First-principles data

RbTlGeCl5Br (space group Imm2) was studied in r2SCAN, where its E_f equals -1.33 eV atom⁻¹. TlInMo2O8 (space group No. 164) was studied in LDA, where its E_f equals -2.08 eV atom⁻¹. ZnInGaTe2Se2 (space group No. 5) was studied in r2SCAN, where its E_f equals -0.60 eV atom⁻¹. Within r2SCAN, Li4OBrI (space group No. 107) is found to have an E_f of -1.78 eV atom⁻¹.